TaMo2 [I4/mmm], neutral Ta vacancy, 27-atom cell, Ta-rich; vdW-DF-cx (remark: doubtful: it includes the strain energy of another functional's geometry); defect formation energy: 5.01 eV
MoRu$_4$Al$_3$ [P4/mmm, #123], V$_{\mathrm{Al}}$ (q = 0) (site 2 of 3), 32-atom cell; hybrid DFT (HSE06); density of states within about 0.4 eV of the Fermi level: 0.355 states/eV per atom
CaRuAsF(100) surface [P4/nmm, #129], 4.0 Å film; hybrid DFT (HSE06); calculated band gap: 0.63 eV
HgSnBi2 [Fm-3m], (110) surface, 10.8 Å film; DFT (r2SCAN); surface energy: 0.17 J/m2